Calculated properties

tetragonal In<sub>2</sub>Te<sub>5</sub> (I4/m) (+2.25% uniaxial strain parallel to [001]) was studied in DFT-PBEsol, where its lowest optical phonon at the zone centre (negative if imaginary) equals 39.12 cm⁻¹.
tetragonal La<sub>2</sub>SbF<sub>2</sub>Cl (P4mm) was studied in DFT-r2SCAN, where its volume equals 22 Å³ per atom.